Computed values

At the RPBE level, an ordered alloy with lead at a site fraction x = 1/16 on the tungsten sublattice of W [#229] (neutral W15Pb cell of symmetry Pm-3m, in tension along [100], other stresses relaxed) shows a true stress σ at a tensile strain of 15% of 19.0 GPa, a true stress σ at a tensile strain of 16.5% of 19.2 GPa, a true stress σ at a tensile strain of 17.5% of 19.1 GPa, a true stress σ at a tensile strain of 18.8% of 18.6 GPa and a true stress σ at a tensile strain of 20% of 16.8 GPa.